At the HSE06 level, Ba2CoCl6 in #14 shows a calculated minimum vertical gap between the valence and conduction bands of 4.31 eV.

According to r²SCAN, AgCdVO4 in #62 has an O 2p orbital occupancy per atom of 5.0 and a barycentre of the filled part of the O 2p band referenced to the valence band edge Ev of -3.05 eV.

At the r²SCAN level, YFe4Si in #65 shows a largest sphere-integrated spin magnetisation of 2.59 μB and an E(best non-AM order) − E(best AM order) of -278 meV per magnetic atom.

At the r²SCAN level, GdFe2B2 in #139 shows a main component Vzz of the EFG tensor at Gd of -17.0 ×10²¹ V/m², a ηQ(Gd) of 0.00, a Gd NQCC (absolute value) of 523 MHz, a highest-frequency Gd NQR line of 261 MHz, a main component Vzz of the EFG tensor at Fe of 0.34 ×10²¹ V/m² and a ηQ(Fe) of 0.00.